{"compound": "L10 AuCu", "system": "+2% (001) biaxial strain, out-of-plane dimension fixed", "method": "revPBE+D3(BJ)", "calculated bandgap [eV]": 0.00}
{"compound": "BaLi2", "space_group": "P6/mmm", "system": "on the lattice of BaAu2", "method": "PBE+D3(BJ)", "calculated bandgap [eV]": 0.00}
{"compound": "ordered MoS0.5Se1.5", "space_group": "P3m1", "system": "under uniaxial strain of +1.2% in the [0001] direction", "method": "GGA-PBEsol", "calculated bandgap [eV]": 0.51}
{"compound": "YLuSi2O7", "space_group": "C2/m", "system": "-0.5% biaxial strain in the (100) plane", "method": "r2SCAN+rVV10", "calculated bandgap [eV]": 5.29}
{"compound": "W2MoTe6", "system": "2D sheet", "method": "HSEsol", "calculated bandgap [eV]": 1.66}
{"compound": "HfZrGe2O8", "space_group": "I-4", "system": "-4.5% (001) biaxial strain, out-of-plane dimension fixed", "method": "HSE06@PBE", "calculated bandgap [eV]": 6.52}
{"compound": "W2Re2S4TeSe3", "space_group": "Pm", "system": "2 GPa", "method": "PBE+D3(BJ)", "calculated bandgap [eV]": 0.00}
{"compound": "tetragonal silver iodide", "space_group": "P4/nmm", "system": "+3% (001) biaxial strain, out-of-plane dimension fixed", "method": "r2SCAN0", "calculated bandgap [eV]": 3.34, "expt.": "unstrained AgI (phase not stated): band gap = 2.82 eV"}